[HSE12] AgCu₇ (P4/mmm): volume = 12.8 Å³ per atom
[Hartree-Fock] ordered Hg₀.₈Zn₀.₂S (I4̄m2), -0.5% uniaxial strain along [100]: volume = 26.5 Å³ per atom